Calculated properties

W [Im-3m], Y replacing W at a ⟨100⟩ dislocation of edge character, b = ⟨100⟩, ξ ∥ ⟨011⟩, (011) glide plane, defect repeated periodically every 8.9 Å along the line
functional: r2SCAN on PBEsol geometries
remark: this method missed its lab check
binding energy to the dislocation (positive = attractive): 3.20 eV

Co [P6_3/mmc], Zr at an Co lattice site, (0001)⟨11-20⟩ edge dislocation,, Burgers vector b = 1/3⟨11-20⟩, dislocation line ∥ ⟨1-100⟩, glide plane (0001), defect spacing along the line 8.7 Å
functional: RPBE
remark: the same calculation in r2SCAN missed its lab check in other metals
binding energy to the dislocation (positive = attractive): 0.83 eV

GaAs [F-43m], O_As at the Ga core of the perfect 60° dislocation, Burgers vector 1/2⟨110⟩, line along ⟨110⟩, glide plane (111), core structure: glide set, with a 5/7 ring and a single period, one defect per 16.0 Å of line
functional: r²SCAN
remark: this method missed its lab check in Si; includes the potential of a charged line, which depends on the cell
binding energy to the dislocation (positive = attractive) for a mid-gap Fermi level, charge state -1 at the core and +1 in the bulk: 1.58 eV
E_b to the dislocation (q = +1, E_b > 0 attractive): 1.01 eV
E_b to the dislocation (q = -1, E_b > 0 attractive): 2.07 eV

SiC [F-43m], B on Si's site at the Si core of the 90° Shockley partial, Burgers vector 1/6⟨112⟩, line along ⟨110⟩, glide plane (111), core structure: glide set, with the double-period reconstruction, one defect per 12.3 Å of line
functional: r²SCAN
remark: this method missed its lab check in Si
binding energy to the dislocation (positive = attractive) for a mid-gap Fermi level, charge state +1 at the core and -1 in the bulk: 1.82 eV
E_b to the dislocation (q = +1, E_b > 0 attractive): 3.41 eV
E_b to the dislocation (q = 0, E_b > 0 attractive): 2.02 eV
E_b to the dislocation (q = -1, E_b > 0 attractive): 0.68 eV